{"formula": "gas-phase reaction TeMe(SMe) → TeMe + SMe", "xc": "a collision-limit estimate on ωB97M-V//PBE0-D3(BJ)", "remark": "not checked against measurements; spin-orbit coupling is treated only roughly", "log10 of an upper bound on the high-pressure rate constant in s⁻¹ (200 °C)": -5.0, "log10 of an upper bound on the high-pressure rate constant in s⁻¹ (300 °C)": -1.1, "log10 of an upper bound on the high-pressure rate constant in s⁻¹ (400 °C)": 1.6}
{"formula": "low-cristobalite SiO₂ (101) facet terminated by single silanols at 4.9/nm²", "case": "C atom (in C4H8O; bonded to H, O and C, and to O of the surface) of reacted butanal (turned into C4H9O2 (with OH from the slab, on Si)), adsorbed at a surface density of 0.61 × 10¹⁴ per cm²", "xc": "HSE06 ΔSCF on r²SCAN+rVV10 geometries", "remark": "its lab check passed, but had no case like this; other products may be lower", "core-level C 1s binding energy (from the vacuum level of the adsorbate-free surface, calibrated to one measured line) [eV]": 293.72}
{"formula": "adsorbed CH₂NH₂ on Ru(10-15)", "xc": "rev-vdW-DF2", "shortest bond from adsorbate C to surface Ru [Å]": 2.11, "shortest bond from adsorbate N to surface Ru [Å]": 2.15, "C-H bond length within the adsorbate [Å]": 1.10, "C-N bond length within the adsorbate [Å]": 1.48, "longest N-H bond length within the adsorbate [Å]": 1.03}
{"formula": "model native oxide of W: a-WO₃, 4.1 OH nm⁻²", "case": "reaction OH* + Hacac → acac* + H2O (Hacac = acetylacetone (enol)), 1.46 nm² supercell, gas pressure 10 Pa", "xc": "transition-state theory on optB88-vdW//r²SCAN+rVV10", "remark": "r2SCAN+rVV10 missed its lab check on sticking probabilities; one patch of a glass that a learned potential made; other bonds change too; with estimated vibrations", "log10 of the net rate per site in s⁻¹, ignoring competing reactions (150 °C)": -4.9, "log10 of the net rate per site in s⁻¹, ignoring competing reactions (250 °C)": -4.3, "log10 of the net rate per site in s⁻¹, ignoring competing reactions (350 °C)": -3.8, "log10 of the net rate per site in s⁻¹, ignoring competing reactions (450 °C)": -3.5}
{"formula": "(Mg, Ta) co-doped layered hexagonal AlN with 25% Mg and 12.5% Ta on the cation sites, layers held flat", "case": "film constrained in plane to the (0001) net of the wurtzite phase, equibiaxial strain -1%, alloy modeled by one Al₃₀Mg₁₂Ta₆N₄₈ SQS", "xc": "r²SCAN+rVV10", "remark": "not checked against measurements", "energy relative to the wurtzite film [meV per formula unit]": 296.4}
{"formula": "AlN(10-10) (initially clean) + 6.5 HF(ads) per nm²", "case": "reaction HF(g) → HF(surface, split or whole), periodic surface cell, 0.93 nm² in area", "xc": "HSE06//r²SCAN+rVV10", "remark": "not checked against measurements", "mean reaction energy (from zero up to this coverage) [eV]": -3.44, "mean reaction energy (from 4.3 per nm² up to this coverage) [eV]": -3.17}
{"formula": "unsupported 7-cation-layer Hf₀.₅Zr₀.₅O₂ (100) slab cleaved from the tetragonal P42/nmc phase", "case": "indexing cell: 3.6 × 3.6 × 5.2 Å, cation order: alternating Hf/Zr planes, adsorbates: none", "xc": "HSE06 on r²SCAN+rVV10 geometries", "remark": "not checked against measurements", "energy of the crystal that it was cut from relative to the bulk monoclinic (P21/c) phase [meV per cation]": 124.3}
{"formula": "cubic Ir", "sg": "Fm-3m, No. 225", "case": "pair of nitrogen interstitials, 108-atom host supercell", "xc": "r²SCAN", "N-N distance (in the most stable configuration found) [Å]": 3.26}